In4TeS5, sheet; PET-OMAD-S (machine-learned potential) (remark: doubtful: the cell and its end members may not have kept one structure); energy of mixing from In2S3 and In2Te3 as such sheets: 42.17 meV/atom